Simulation summary

With LDA, we obtain for NaPS2 in C2/c a theoretical direct gap Eg,dir of 1.007 eV.
Calculations on chalcopyrite zinc silicon nitride (under 15 GPa) with PBEsol+U yield an average high-frequency dielectric constant of 4.922, a direction-averaged n(0) of 2.219 and a birefringence (ne − no) of -0.016. In the lab, ZnSiN2 (Pna21) shows a refractive index of 2.179 (film, at 676.4 nm, in the basal plane, TE min guided mode, assumed to be n_x).
With GGA-PBEsol, we obtain for disodium hexafluorotitanate in P-31m a Voigt–Reuss–Hill shear modulus of 24.31 GPa, a VRH-averaged elastic modulus E of 61.63 GPa, an elastic stiffness coefficient c11 of 69.77 GPa, an elastic stiffness coefficient c12 of 25.50 GPa, an elastic stiffness coefficient c13 of 33.08 GPa and an elastic stiffness coefficient c33 of 76.99 GPa.
With r²SCAN, we obtain for intermetallic CaZr2Pt2 in I4/mmm a cell volume per atom of 23.1 A^3/atom.
With revPBE0, we obtain for aluminum orthoniobate in Pnc2 a lowest optical phonon frequency at Γ (imaginary shown as negative) of 145.4 cm^-1.
With LDA (VWN), we obtain for intermetallic Pd4AgAl5 in P4/mmm a density of states within about 0.2 eV of the Fermi energy of 0.294 states/eV per atom.
Calculations on Sr3CaSe4 in Cmmm with GGA-PBEsol yield an average high-frequency dielectric constant of 5.512 and a direction-averaged n(0) of 2.348.
With HSE, we obtain for InGaO3 II (under uniaxial strain of -0.75% in the [11-20] direction) a theoretical direct gap Eg,dir of 3.540 eV. As measured, unstrained InGaO3 (β-Ga2O3 type, C2/m) has a band gap of 3.3 eV (approximate).